Calculated properties

Calculations on KN3 (R-3m) (+2.25% shear strain between [1-100] and [11-20]) with DFT-r2SCAN yield an ε(0) of 4.2. Experimentally, unstrained KN3 (I4/mcm) has a static permittivity of 6.9.